DFT results

At the r2SCAN meta-GGA level, a neutral vacancy on the palladium sublattice (V_{Pd}) (6-fold site) in LaPd4B (P6/mmm) (36-atom simulation cell, with respect to the elemental phases) shows a formation enthalpy of 1.55 eV. According to r2SCAN meta-GGA, a neutral vacancy on the silver sublattice (V_{Ag}) (site 9 of 9) in Ag9BS6 (P1) (32-atom simulation cell, with respect to the elemental phases) has a formation enthalpy of 0.50 eV.